DFT results

Ag substituting for Al at the Σ3 (112)[1-10] symmetric tilt grain boundary in CsCl-type RuAl (substituting on the most compressed Al site, one solute atom per 0.87 nm²) was studied in r²SCAN (remark: not checked against measurements; a lower, rearranged form isn't counted; the host has moments that may be an artifact), where its E_seg relative to a substitutional site in bulk RuAl (negative if bound) equals -0.19 eV.